{"formula": "the insertion of SiH2 into H3Si-SiH2CH3", "xc": "CCSD(T) (Psi4, basis: cc-pV(T+d)Z)", "energy of reaction [kJ/mol]": -221.89}